DFT results

| compound | symmetry | case | functional | yellowness b* | chroma C* | share of sunlight that a flat surface absorbs [%] | transmittance of daylight through a film 10 nm thick [%] | width of the hyperbolic range of photon energy [eV] | contrast of the reflectance between polarisations at 633 nm [points] |
|---|---|---|---|---|---|---|---|---|---|
| Mn3Ni2Be20Al5 | C2 | wavelength: 633, thickness: 10 | r2SCAN | 2 | 2 | 49 | 23 | 0.00 | 3 |